Calculated properties

DFT (LDA) gives tetragonal (P42/nmc) ZrO2 with Al on 12.5% of the cation sites and Mo on 6.25% of the cation sites (stress-free, one quasi-random Zr26Al4Mo2O64 cell) (remark: the same calculation in r2SCAN+rVV10 missed its lab check; the monoclinic phase is strongly distorted; the tetragonal cell is distorted, and is tetragonal only on average) an E − E_mono of -9.9 meV per formula unit.
DFT (LDA) predicts that tetragonal (P42/nmc) HfO2 with Al on 6.25% of the cation sites and P on 6.25% of the cation sites (stress-free, one quasi-random Hf28Al2P2O64 cell) (remark: the same calculation in r2SCAN+rVV10 missed its lab check; the tetragonal cell is distorted, and is tetragonal only on average) has an E − E_mono of -37.2 meV per formula unit.
DFT (r2SCAN) predicts that antipolar orthorhombic (Pbca) ZrO2 with Si on 6.25% of the cation sites and Sn on 6.25% of the cation sites (stress-free, one quasi-random Zr28Si2Sn2O64 cell) (remark: not checked against measurements; the monoclinic phase is strongly distorted; a more distorted form of the stress-free monoclinic phase is lower) has an E − E_mono of 68.3 meV per formula unit.
DFT (LDA) gives Ga,V co-doped antipolar orthorhombic Pbca ZrO2 with 6.25% Ga and 6.25% V on the cation sites (zero external stress, random alloy modelled by one Zr28Ga2V2O64 SQS) (remark: not checked against measurements) an E − E_mono of 37.2 meV per formula unit.